r²SCAN+rVV10 gives Co on the Cu site in BaCuBiSe3 (space group No. 2) (1 out of 6) (remark: doubtful: it includes the strain energy of another functional's geometry) a substitution energy of 0.66 eV.

HLE16 gives the (11-20) face of InSbSnS (space group No. 160) (7.1-Å-thick slab) an electron affinity of 4.66 eV.

r2SCAN gives Cr on the Si site (site 1 of 2) in Pt2Si (space group No. 157) (1 out of 9) a density of states within about 0.4 eV of the Fermi level of 0.313 states/eV per atom, a spin polarisation near the Fermi level of 28.70 %, a net spin moment of the cell of 3.142 μB and a largest spin moment on one atom of 2.994 μB.

r²SCAN+D3(BJ) predicts that RbBeF3 (space group No. 19) has a computed smallest direct gap of 7.875 eV.

HISS gives Ti on the Al site in YAP (YAlO3) (1 out of 8) (remark: doubtful) a computed widest gap near the Fermi level of 4.169 eV.

WC gives Ti5In6 (space group No. 71) a computed band gap of 0.00 eV.

r2SCAN predicts that a neutral Ag vacancy (14-fold site) in CaMg2LaAg4 (space group R-3m) (32-atom cell) has a density of states within about 0.4 eV of the Fermi level of 0.557 states/eV per atom.

PBEsol gives Re on the Mo site in MoNi5 (space group No. 216) (1 out of 4) a lattice constant a of 6.446 Å, a mean distance from the doped site to its 16 nearest neighbours of 2.691 Å and a change in volume per atom of -0.324 %.

PBEsol predicts that PdFeTe2 (space group No. 164) has a formation energy of -0.15 eV/atom.

HSE06 predicts that MgZnSeTe (space group R3m) has a computed widest gap near the Fermi level of 2.501 eV and a computed gap between filled and empty levels of 2.501 eV.

optB88-vdW gives a neutral Ir-on-Y antisite in Y2Ir3Ga (space group R-3m) (48-atom cell) a density of states within about 0.4 eV of the Fermi level of 0.660 states/eV per atom.

PBEsol predicts that the (010) face of Y6Sb5Se (space group No. 12) (6.4-Å-thick slab) has a work function of 3.97 eV.

r²SCAN+D3(BJ) predicts that a neutral H interstitial defect in LiCa4B3N6 (space group No. 229) (simulation box of 28 atoms) has a net spin moment of the cell of 1 μB and a largest spin moment on one atom of 0.154 μB.

PBEsol+DMFT gives Ba2LaRuO6 (space group No. 2) (remark: not the ground state) a largest lasting moment of a d shell in the paramagnet of 2.406 μB and a largest instantaneous moment of a d shell of 2.716 μB.

HISS predicts that the (100) surface of KCd2F5 (space group Immm) (5.2 Å film) has a computed smallest direct gap of 5.756 eV.

PBEsol gives Zr3Ir2RhGa3 (space group P-62m) a formation energy of -0.88 eV/atom.

r2SCAN predicts that a neutral Pt vacancy (site 1 of 2) in NbPt3 (space group I4/mmm) (36-atom cell) has a density of states within about 0.4 eV of the Fermi level of 0.511 states/eV per atom.

PBEsol predicts that FePt2Zn (space group No. 123) has a density of states within about 0.2 eV of the Fermi level of 0.472 states/eV per atom, a mean Fermi velocity of 5.568 10⁵ m/s, a spin polarisation near the Fermi level of -35.80 %, a shear modulus (Hill average) of 89.11 GPa, a Young's modulus (Hill average) of 235.0 GPa and an elastic constant C11 of 375.1 GPa.

OFR2 gives Sc3Sn3Si2 (space group P-62m) a density of states within about 0.4 eV of the Fermi level of 0.572 states/eV per atom.

r²SCAN+D4 predicts that a sheet of CaSb2F12 (space group No. 5) (1L) has a hole mass (harmonic mean over directions) of 5.596 m_e.

r2SCAN predicts that Sb on the As site in CuAl3As2Se2 (space group No. 115) (1 out of 8) has a substitution energy of 1.12 eV.

PBEsol predicts that C on the N site (site 3 of 3) in ordered Sc0.6Al0.4N (space group No. 166) (1 out of 20) has a substitution energy of 4.22 eV.

PBEsol gives the (101) face of AgTaO3 (space group No. 127) (6.4-Å-thick slab) an ionization potential of 6.24 eV.

r2SCAN predicts that Ca2Pt3AlSi4 (space group No. 21) has a lattice constant a of 5.796 Å, a lattice constant b of 5.822 Å and a lattice constant c of 10.36 Å.